Computed values

formula & space group & system & experimental value & theory & remark & result \\
\hline
C3 Si5 & Cm & -2.4% (001) biaxial strain & - & r2SCAN meta-GGA & - & D(E) averaged from about 0.2 eV below to about 0.2 eV above E$_{F}$ 0.107 states/eV per atom; energy difference ΔE with respect to the unstrained lattice 13.30 meV atom⁻¹; average in-plane stress (tensile positive) -7.671 GPa \\
Mg3 Pt3 Sn1 Zn1 & Pmm2 & - & - & DFT-LDA & - & D(E) averaged from about 0.2 eV below to about 0.2 eV above E$_{F}$ 0.361 states/eV per atom \\
ZrPdSi2 & Pmn21 & +1% uniaxial strain along [001] & - & DFT (PBE) & - & D(E) averaged from about 0.2 eV below to about 0.2 eV above E$_{F}$ 0.278 states/eV per atom \\
Ge1 Ru3 & Pm$\bar{3}$m & in the unit cell of Fe$_{3}$Ge & - & DFT (PBEsol) & - & D(E) averaged from about 0.2 eV below to about 0.2 eV above E$_{F}$ 1.380 states/eV per atom; mean carrier speed at the Fermi energy 3.107 10⁵ m/s \\
Pt2 S3 Se3 Ti1 & P3m1 & - & - & rev-vdW-DF2 & - & D(E) averaged from about 0.2 eV below to about 0.2 eV above E$_{F}$ 0.179 states/eV per atom \\
Au2SnPSb & Amm2 & - & - & DFT (PBE) & - & D(E) averaged from about 0.2 eV below to about 0.2 eV above E$_{F}$ 0.307 states/eV per atom \\
B1 Co1 & Pnma & ε_[010] = -1.2%, uniaxial & - & rSCAN & doubtful & D(E) averaged from about 0.2 eV below to about 0.2 eV above E$_{F}$ 0.225 states/eV per atom \\
beta-brass (CuZn) & Pm-3m & - & shear modulus = 36.9 GPa (298 K, Hill average of single-crystal elastic constants, ultrasonic), C11 = 129.1 GPa (single crystal), C12 = 109.7 GPa (single crystal); CuZn (bcc): Young's modulus = 98.067 GPa (polycrystal) & DFT (PBE) & - & D(E) averaged from about 0.2 eV below to about 0.2 eV above E$_{F}$ 0.252 states/eV per atom; mean carrier speed at the Fermi energy 12.85 10⁵ m/s; modulus of rigidity (Hill average) 33.31 GPa; isotropic Young's modulus in the Voigt–Reuss–Hill (VRH) scheme 91.08 GPa; second-order elastic constant C$_{11}$ 122.7 GPa; second-order elastic constant C$_{12}$ 110.1 GPa \\
Hf3ZrN4 & Cmmm & - & - & PW91 & - & D(E) averaged from about 0.2 eV below to about 0.2 eV above E$_{F}$ 0.319 states/eV per atom \\
B2 NiMn & - & - & - & RPBE & - & D(E) averaged from about 0.2 eV below to about 0.2 eV above E$_{F}$ 0.729 states/eV per atom; mean carrier speed at the Fermi energy 3.792 10⁵ m/s; spin polarization around the Fermi energy -50.18 %; maximum site-projected spin moment 3.564 μB \\
Li1 O3 Ti1 & P4mm & - & - & DFT (PBEsol) & - & D(E) averaged from about 0.2 eV below to about 0.2 eV above E$_{F}$ 0.498 states/eV per atom \\
Mo1 Ta1 & R$\bar{3}$m & +4.5% (0001) biaxial strain & - & r2SCAN meta-GGA & - & D(E) averaged from about 0.2 eV below to about 0.2 eV above E$_{F}$ 0.848 states/eV per atom; energy difference ΔE with respect to the unstrained lattice 68.60 meV atom⁻¹; average in-plane stress (tensile positive) 14.91 GPa \\
Cr1 Nb1 S4 & - & isolated sheet & - & DFT (PBEsol) & - & D(E) averaged from about 0.2 eV below to about 0.2 eV above E$_{F}$ 0.455 states/eV per atom; spin polarization around the Fermi energy -50.43 %; maximum site-projected spin moment 0.764 μB \\
ZnBiF6 & R-3 & -2.4% uniaxial strain along [0001] & - & DFT (PBEsol) & - & D(E) averaged from about 0.2 eV below to about 0.2 eV above E$_{F}$ 0.232 states/eV per atom; energy difference ΔE with respect to the unstrained lattice 0.724 meV atom⁻¹; uniaxial stress (+ tensile, − compressive) -0.830 GPa \\
B2 C1 Lu1 Ni2 & I4/mmm & under 6 GPa & - & DFT (PBE) & - & D(E) averaged from about 0.2 eV below to about 0.2 eV above E$_{F}$ 0.482 states/eV per atom \\
C2 Mo1 Si1 & P$\bar{4}$m2 & - & - & DFT (PBEsol) & - & D(E) averaged from about 0.2 eV below to about 0.2 eV above E$_{F}$ 0.668 states/eV per atom; mean carrier speed at the Fermi energy 3.937 10⁵ m/s \\
Ge & Ia-3 & - & - & DFT-LDA & - & D(E) averaged from about 0.2 eV below to about 0.2 eV above E$_{F}$ 0.187 states/eV per atom \\
Bi-IV & - & -0.5% (001) biaxial strain & - & DFT (PBE) & - & D(E) averaged from about 0.2 eV below to about 0.2 eV above E$_{F}$ 0.569 states/eV per atom; energy difference ΔE with respect to the unstrained lattice 0.492 meV atom⁻¹; average in-plane stress (tensile positive) -0.341 GPa \\
WTa3N4 & P2/m & - & - & DFT (PBE) & - & D(E) averaged from about 0.2 eV below to about 0.2 eV above E$_{F}$ 0.351 states/eV per atom \\
L1₂-ordered AgPt$_{3}$ & - & - & - & DFT (PBE) & - & D(E) averaged from about 0.2 eV below to about 0.2 eV above E$_{F}$ 0.943 states/eV per atom; modulus of rigidity (Hill average) 62.88 GPa; isotropic Young's modulus in the Voigt–Reuss–Hill (VRH) scheme 171.0 GPa; second-order elastic constant C$_{11}$ 259.7 GPa; second-order elastic constant C$_{12}$ 175.5 GPa; second-order elastic constant C$_{44}$ 82.31 GPa \\
Ru9Pt & P-6m2 & at 1.5 GPa & - & r2SCAN meta-GGA & - & D(E) averaged from about 0.2 eV below to about 0.2 eV above E$_{F}$ 0.839 states/eV per atom \\
Ti3InN4 & Pm-3m & on the lattice of Hf3InN4 & - & DFT (PBEsol) & - & D(E) averaged from about 0.2 eV below to about 0.2 eV above E$_{F}$ 0.603 states/eV per atom; maximum site-projected spin moment 0.000 μB \\
Pd5BiSn & R3m & - & - & LAK & - & D(E) averaged from about 0.2 eV below to about 0.2 eV above E$_{F}$ 0.467 states/eV per atom \\
Al2 Zn1 & P$\bar{3}$m1 & -1% (0001) biaxial strain & - & r2SCAN meta-GGA & - & D(E) averaged from about 0.2 eV below to about 0.2 eV above E$_{F}$ 0.329 states/eV per atom; mean carrier speed at the Fermi energy 13.20 10⁵ m/s; energy difference ΔE with respect to the unstrained lattice 2.146 meV atom⁻¹; average in-plane stress (tensile positive) -2.408 GPa \\
Al3 Au1 La1 & I4mm & under 1.5 GPa & - & DFT (PBEsol) & - & D(E) averaged from about 0.2 eV below to about 0.2 eV above E$_{F}$ 0.251 states/eV per atom \\
Ni3Sn & Pmmn & - & - & rSCAN & doubtful & D(E) averaged from about 0.2 eV below to about 0.2 eV above E$_{F}$ 0.597 states/eV per atom \\
C3 Nb2 Ta1 & Amm2 & in the unit cell of TaNb$_{2}$N$_{3}$ & - & RPBE & - & D(E) averaged from about 0.2 eV below to about 0.2 eV above E$_{F}$ 0.737 states/eV per atom \\
C1 N4 Nb4 Ti1 & R3m & under 7.5 GPa & - & rev-vdW-DF2 & - & D(E) averaged from about 0.2 eV below to about 0.2 eV above E$_{F}$ 0.426 states/eV per atom \\
In1 Li2 Sb1 & P4/mmm & +2.4% (001) biaxial strain, out-of-plane dimension fixed & - & SCAN & doubtful & D(E) averaged from about 0.2 eV below to about 0.2 eV above E$_{F}$ 0.285 states/eV per atom; mean carrier speed at the Fermi energy 10.54 10⁵ m/s \\
Si2 Th3 & P4/mbm & +2% (100) biaxial strain, out-of-plane dimension fixed & - & r2SCAN+SOC & - & D(E) averaged from about 0.2 eV below to about 0.2 eV above E$_{F}$ 0.823 states/eV per atom \\
CsCl-type MgAg & - & -1.5% (001) biaxial strain & - & PW91 & - & D(E) averaged from about 0.2 eV below to about 0.2 eV above E$_{F}$ 0.281 states/eV per atom; mean carrier speed at the Fermi energy 12.63 10⁵ m/s; energy difference ΔE with respect to the unstrained lattice 2.022 meV atom⁻¹; average in-plane stress (tensile positive) -1.173 GPa \\
As1 B1 Ga1 Sb1 & Pmm2 & - & - & DFT (PBE) & doubtful & D(E) averaged from about 0.2 eV below to about 0.2 eV above E$_{F}$ 0.058 states/eV per atom \\